Simulation summary

crystal, symmetry, case, method, remark, result
cesium gold hydride Cs2AuH2, P21/m, (110) surface plane, r2SCAN+rVV10, perhaps lowered by a distortion, surface energy 0.24 J/m²
calcium rhodium niobium oxide Ca2RhNbO6, P21/c, (011) surface plane, r2SCAN, may be polar, surface energy 1.93 J/m²
Ga15MnAs15Se, Cm, -, HSE06, -, calculated band gap 1.14 eV
hafnium ruthenium tin silicide Hf2Ru4SnSi, P4/mmm, -, r2SCAN, -, energy of formation -0.74 eV per atom
TiAl3 intermetallic, I4/mmm, -, r2SCAN, -, volume 15.6 Å³ per atom
V2W2O11, P-1, -, r2SCAN, -, electronic permittivity by r2SCAN 5.77
neodymium zirconium antimonide NdZrSb, I4/mmm, -, r2SCAN, -, shear modulus 40 GPa; Young's modulus 103 GPa
barium palladium hydride Ba2PdH4, P21/m, -, r2SCAN+rVV10, -, net moment 0.00 μB per atom
(100) Zr5O4N4 surface, F-43m, -, r2SCAN, -, ionization potential 5.34 eV
rubidium rhodium germanide RbRh4Ge3, P4/mmm, -, r2SCAN+rVV10, -, net moment 0.00 μB per atom
wurtzite-derived MgGeN2, -, -, r2SCAN, -, shear modulus 92 GPa; Young's modulus 232 GPa
rubidium bismuth oxide Rb3BiO, Cm, -, r2SCAN+rVV10, -, density 4.52 g/cm³; energy above competing phases 12 meV/atom; cohesive energy 2.53 eV/atom